First-principles data

| formula | symmetry | method | result |
|---|---|---|---|
| CaNi2AlSi | #119 | MACE-MPA-0 (machine-learned potential) | elastic modulus C44 52.10 GPa; Poisson's ratio (Hill) 0.305; speed of sound (longitudinal, polycrystalline) 5.435 km s⁻¹; speed of sound (shear waves, polycrystal) 2.879 km s⁻¹; Debye temperature Θ_D from the average sound velocity 379.2 K |
| hcp Ta | P63/mmc | HSE | average DOS within approximately ±0.2 eV of the Fermi level 0.989 states/eV per atom; average Fermi velocity 6.240 10⁵ m/s |